Calculated properties

Ru₂RaO₆ (P-31m, No. 162); r2SCAN meta-GGA; magnetisation μ0M in r2SCAN: 0.00 T